First-principles data

Compound & Symmetry & Theory & Formation energy from the elements [eV/atom] & experiment \\
\hline
Hf2PtSe4Te2 & #8 & PET-MAD-S 1.6+D3(BJ) (machine-learned potential) & -1.0 & - \\
Li2TiO3 & #44 & r2SCAN & -2.9 & Li2TiO3 (C2/c): formation enthalpy -1670.7 kJ/mol, or -2.8859 eV/atom (298.15 K) \\
CaZr2Pt2 & I4/mmm & MS1 & -0.9 & - \\
In2Ga3AsBi4 & #160 & PBEsol & 0.1 & - \\